Simulation summary

| Crystal | Symmetry | Theory | Result |
|---|---|---|---|
| rhombohedral Cd2YAsO6 | R3 | r2SCAN+D3(BJ) | lowest optical phonon at the zone centre (negative if imaginary) 76.61 cm⁻¹; mean electronic relative permittivity 4.306; long-wavelength refractive index (mean over directions) 2.075; birefringence (extraordinary less ordinary index) -0.055 |
| tetragonal AlInNbHf | P4mm | HSEsol | lowest optical phonon at the zone centre (negative if imaginary) 98.06 cm⁻¹ |